First-principles data

Cu3V4O12 [Im-3] | r2SCAN+U | mean Cu Bader volume 8.9 Å³ | mean V Bader volume 6.4 Å³ | mean O Bader volume 11.1 Å³
Ti2AsTe6 [C2/m] | r2SCAN+rVV10 | Te 5s orbital occupancy per atom 1.9 | normalized first moment of the occupied Te 5s projected density of states about E$_{F}$ -10.88 eV | Te 5p orbital occupancy per atom 4.3 | normalized first moment of the occupied Te 5p projected density of states about E$_{F}$ -2.47 eV